Compound, Symmetry, Case, Theory, Surface energy [J/m²]
tetragonal spinel manganese orthotitanate(110) surface, -, "outermost layer a half layer of Mn, subsurface O", r2SCAN+U, 1.04
YSc3O, P21/c, "(001) surface, ending in 0.5 Y (out of YSc) over Y0.5Sc (out of YSc), Sc2O, Sc2O, YSc, YSc and Sc2O", r2SCAN, 1.39
IrFe7(101) surface, P4/mmm, "outermost layer a half layer of Fe, subsurface 2 Fe and FeIr", r2SCAN, 2.63
ordered Ta0.25Nb0.75Ru(104) surface, P4/mmm, "outermost layer 2 Ru, subsurface TaNb3", r2SCAN, 2.06
GaHfNi2(111) surface, Fm-3m, "outermost layer a half layer of Ga, subsurface Ni", r2SCAN, 2.09
Sn2V(010) surface, Fddd, "outermost layer Sn, subsurface V2Sn2", r2SCAN, 0.91
HfMn2, P63/mmc, "(10-11) surface, ending in half a plane of Mn over 2 Mn", r2SCAN, 2.29
FeCu2SiSe4(101) surface, I-42m, "outermost layer a half layer of Fe, subsurface Se", r2SCAN, 0.49
KBi2CuS4, Cmc21, "(130) surface, ending in Cu over K", r2SCAN, 0.33
MgVN2, P2/c, "(111) surface, ending in MgVN2 over MgVN2", r2SCAN, 1.08
AuCu2PS4(001) surface, I-42m, "outermost layer a half layer of Cu, subsurface 2 S", r2SCAN, 0.29
wurtz-stannite HgCu2SiS4(010) surface, -, "outermost layer 2 S, subsurface 2 Cu", r2SCAN, 0.22
IrZr(001) surface, Cmcm, "outermost layer IrZr, subsurface IrZr", r2SCAN, 2.16
silver lanthanum tungstate(11-1) surface, C2/m, "outermost layer 2 O, subsurface WO", r2SCAN, 0.64
Rb4Au7Sn2, R-3m, "(10-11) surface, ending in half a plane of Au over RbAu", r2SCAN, 0.48
chromium phosphide(101) surface, Pnma, "outermost layer P, subsurface CrP", r2SCAN, 1.41